| crystal | symmetry | system | theory | result |
|---|---|---|---|---|
| lithium praseodymium zinc antimonide Li4PrZnSb3 | No. 160 | element: Li | derived from the filling of voids (a learned potential's choice of filling) | capacity on filling it with Li 44 mAh/g |
| CrO2 | Pbcn | element: Li | derived from the filling of voids (a learned potential's choice of filling) | capacity on filling it with Li 295 mAh/g |
| CaMn(BO3)2 | No. 148 | element: Li | derived from the filling of voids (a learned potential's choice of filling) | capacity on filling it with Li 122 mAh/g |
| MgFeF6 | C2 | - | r2SCAN+U | capacity on filling it with Li 133 mAh/g; mean voltage of filling it with Li 6.67 V |
| SrNb2O6 (strontium metaniobate) | No. 38 | element: Li | derived from the filling of voids (a learned potential's choice of filling) | capacity on filling it with Li 71 mAh/g |
| magnesium manganese chromium oxide MgMn2Cr2O8 | No. 44 | element: Li | derived from the filling of voids (a learned potential's choice of filling) | capacity on filling it with Li 72 mAh/g |
| manganese chromium oxide Mn2CrO6 | No. 2 | element: Li | derived from the filling of voids (a learned potential's choice of filling) | capacity on filling it with Li 101 mAh/g |
| RaVF6 | R-3m | - | derived from the filling of voids (a learned potential's choice of filling) | capacity on filling it with Li 67 mAh/g |
| HoCrO4 | I41/amd | - | r2SCAN+U | capacity on filling it with Li 47 mAh/g; mean voltage of filling it with Li 2.48 V |
| chromium vanadium oxide CrV2O7 | No. 2 | element: Li | derived from the filling of voids (a learned potential's choice of filling) | capacity on filling it with Li 98 mAh/g |
| Cr2VO7 | P63 | - | r2SCAN+U | capacity on filling it with Li 98 mAh/g; mean voltage of filling it with Li 3.40 V |
| MgCr2O7 (magnesium bichromate) | No. 5 | element: Li | derived from the filling of voids (a learned potential's choice of filling) | capacity on filling it with Li 108 mAh/g |
| lithium titanium oxide Li2Ti3O6 | No. 12 | element: Li | derived from the filling of voids (a learned potential's choice of filling) | capacity on filling it with Li 103 mAh/g |
| spinel LiV2O4 | - | element: Li | derived from the filling of voids (a learned potential's choice of filling) | capacity on filling it with Li 149 mAh/g |
| FeV2O6 | C2/c | - | r2SCAN+U | capacity on filling it with Li 103 mAh/g; mean voltage of filling it with Li 2.75 V |
| MoO(PO4) | Cc | - | r2SCAN+U | capacity on filling it with Li 125 mAh/g; mean voltage of filling it with Li 3.28 V |
| ramsdellite MnO2 | Pnma | - | r2SCAN+U | capacity on filling it with Li 148 mAh/g; mean voltage of filling it with Li 3.27 V |
| orthorhombic CrVO4 | Cmcm | - | r2SCAN+U | capacity on filling it with Li 154 mAh/g; mean voltage of filling it with Li 2.26 V |
| scandium vanadium fluoride ScVF6 | No. 225 | - | derived from the filling of voids (a learned potential's choice of filling) | capacity on filling it with Li 124 mAh/g |
| CoPO4 | Cc | - | derived from the filling of voids (a learned potential's choice of filling) | capacity on filling it with Li 167 mAh/g |
| shcherbinaite (divanadium pentoxide) | - | - | r2SCAN+rVV10 | capacity on filling it with Li 142 mAh/g; mean voltage of filling it with Li 3.16 V |